Simulation summary

Formula, Space group, Functional, Remark, Formation energy [eV/atom], lab value
Mo2IrCu2Pt3, Pmm2, PET-OMat-S (machine-learned potential), -, -0.14, -
AsS, P63mc, SCAN+rVV10, -, 0.37, "AsS (β, realgar): formation enthalpy -31 kJ/mol, or -0.161 eV/atom (298.15 K)"
FeSn2Te2F2, P-4m2, HSE06 hybrid DFT, doubtful: the cell isn't fully relaxed, -1.01, -
TiHf2NbO8, Cm, SevenNet-l3i5 (machine-learned potential), -, -3.12, -